Computed values

DFT-LDA gives a sheet of CdI2-type GeI2 (space group P-3m1) (2 layers) an ionization potential of 5.81 eV.